DFT results

With PBE, we obtain for ordered Sn0.5Si0.5O2 (#166) a direction-averaged hole mass mh (harmonic mean) of 2.417 m_e.
With RPBE, we obtain for Cu3NbSe3S (#160) a direction-averaged hole mass mh (harmonic mean) of 0.643 m_e.
Calculations on ordered Mg0.25Cd0.75S0.5Se0.5 (#8) (under biaxial strain of -3% in the (001) plane) with PW91 yield a direction-averaged hole mass mh (harmonic mean) of 0.296 m_e, a strain-induced change in total energy of 9.594 meV/atom and an average in-plane stress (σxx + σyy)/2 (tensile > 0) of -1.864 GPa.
With PBE, we obtain for Ba3SnTi2O9 (#123) (remark: doubtful) a direction-averaged hole mass mh (harmonic mean) of 1.201 m_e.
Calculations on defect chalcopyrite HgGa2Se4 (I-4) (-0.75% uniaxial strain along [001]) with MS2 yield a direction-averaged hole mass mh (harmonic mean) of 0.271 m_e.
Calculations on Sb3AsSe3 (#160) (-1.2% uniaxial deformation along [1-100]) with PBE+D3 (remark: doubtful) yield a direction-averaged hole mass mh (harmonic mean) of 0.700 m_e.
With GLLB-SC, we obtain for ordered Hf0.25Zr0.25Ti0.5O2 (#21) (under biaxial strain of -2% in the (100) plane) (remark: doubtful) a direction-averaged hole mass mh (harmonic mean) of 2.599 m_e.
Calculations on ordered Hf0.5Ti0.5O2 (#113) (+0.5% uniaxial deformation along [100]) with rev-vdW-DF2 yield a direction-averaged hole mass mh (harmonic mean) of 2.232 m_e, a strain-induced change in total energy of 0.107 meV/atom and a uniaxial stress σ (positive in tension) of 0.653 GPa.
With PBE, we obtain for TiSi2O6 (#5) (under biaxial strain of +1% in the (100) plane) a direction-averaged hole mass mh (harmonic mean) of 2.801 m_e, a strain-induced change in total energy of 0.473 meV/atom and an average in-plane stress (σxx + σyy)/2 (tensile > 0) of 0.535 GPa.
Calculations on TiSiN2O (#8) with PBE yield a direction-averaged hole mass mh (harmonic mean) of 1.392 m_e.
With PBE, we obtain for Al2InN3 (P-3m1) (+1% biaxial strain in the (0001) plane) (remark: doubtful) a direction-averaged hole mass mh (harmonic mean) of 0.803 m_e.
Calculations on GeO (#64) with r²SCAN+rVV10 yield a direction-averaged hole mass mh (harmonic mean) of 0.965 m_e.
With PBEsol, we obtain for Ba3SnNb2O9 (P-3m1) (+1.5% shear strain between [11-20] and [1-100]) a direction-averaged hole mass mh (harmonic mean) of 0.493 m_e, a strain-induced change in total energy of 0.644 meV/atom and a tangential stress of 0.895 GPa.
Calculations on ordered Ge0.5Si2.5N4 (#166) (under an applied pressure of 12 GPa) with PBEsol (remark: doubtful) yield a direction-averaged hole mass mh (harmonic mean) of 1.074 m_e.
Calculations on ordered CaZr0.5Ti0.5O3 (#87) with r²SCAN (remark: doubtful) yield a direction-averaged hole mass mh (harmonic mean) of 0.754 m_e.
With PBE, we obtain for ordered Ga0.5Al0.5N (#156) a direction-averaged hole mass mh (harmonic mean) of 0.681 m_e.
Calculations on ordered GaP0.25As0.75 (#7) with LDA yield a direction-averaged hole mass mh (harmonic mean) of 0.097 m_e.
With PBE, we obtain for a sheet of SnO (remark: doubtful) a direction-averaged hole mass mh (harmonic mean) of 1.414 m_e.
Calculations on Pb2ZrSnO6 (#25) (under biaxial strain of -1% in the (001) plane) with PBE yield a direction-averaged hole mass mh (harmonic mean) of 0.642 m_e, a strain-induced change in total energy of 1.997 meV/atom and an average in-plane stress (σxx + σyy)/2 (tensile > 0) of -2.062 GPa.
Calculations on Be2YN2Cl (P-6m2) (+0.8% biaxial strain in the (0001) plane) with PBE (remark: doubtful) yield a direction-averaged hole mass mh (harmonic mean) of 1.321 m_e.
With PBE+D3(BJ), we obtain for As2Se5 (#43) (remark: doubtful) a direction-averaged hole mass mh (harmonic mean) of 0.893 m_e.
With PBE, we obtain for PbGeHf2O6 (#123) (remark: doubtful) a direction-averaged hole mass mh (harmonic mean) of 1.769 m_e.
With r²SCAN, we obtain for HfSn3O8 (#111) a direction-averaged hole mass mh (harmonic mean) of 1.309 m_e.
With PBE, we obtain for Li4TeO5 (#2) a direction-averaged hole mass mh (harmonic mean) of 2.480 m_e.
With LDA, we obtain for HfGeO4 (#119) a direction-averaged hole mass mh (harmonic mean) of 3.617 m_e.
With r²SCAN, we obtain for La5YO9 (Cm) (remark: doubtful) a direction-averaged hole mass mh (harmonic mean) of 2.341 m_e.
With PBE, we obtain for θ-Al2O3 (C2/m) (+1% biaxial strain in the (001) plane) a direction-averaged hole mass mh (harmonic mean) of 4.591 m_e, a strain-induced change in total energy of 2.245 meV/atom and an average in-plane stress (σxx + σyy)/2 (tensile > 0) of 3.886 GPa.
Calculations on ZrCoP (#216) with PBE yield a direction-averaged hole mass mh (harmonic mean) of 1.235 m_e, a G_VRH of 83.42 GPa, an E_VRH of 214.7 GPa, an elastic modulus C11 of 291.4 GPa and an elastic modulus C12 of 106.2 GPa.
With LDA, we obtain for ordered Zr0.25Ti0.75O2 (#65) (shear strain of +4.5% between the [100] and [010] directions) a direction-averaged hole mass mh (harmonic mean) of 3.403 m_e, a strain-induced change in total energy of 2.730 meV/atom and a tangential stress of 1.877 GPa.
With LDA, we obtain for a sheet of SnPtS4 (+3% uniaxial strain along the shortest lattice vector, other dimensions fixed) (remark: doubtful) a direction-averaged hole mass mh (harmonic mean) of 0.493 m_e.
Calculations on Ba4Ti2PtO10 (#64) (+2% uniaxial deformation along [010]) with PBE (remark: doubtful) yield a direction-averaged hole mass mh (harmonic mean) of 2.513 m_e.
With PBE, we obtain for ScBO3 (#59) a direction-averaged hole mass mh (harmonic mean) of 1.639 m_e.